First-principles data

With r²SCAN, we obtain for Hg2ZnTe3 in Imm2 an E_form of -0.32 eV/atom.
Calculations on Li2CaB3 in Cmcm with rev-vdW-DF2 yield an E_form of -0.15 eV/atom.
Calculations on orthorhombic CaGe2O5 with HSE06 yield an E_form of -2.14 eV/atom.
With r²SCAN, we obtain for AcVO4 in P21/c an E_form of -3.30 eV/atom.